According to HSEsol, tetragonal V-Co-Zn compound VCo₃Zn₂ (P4/mmm) has an average DOS within approximately ±0.2 eV of the Fermi level of 0.280 states/eV per atom.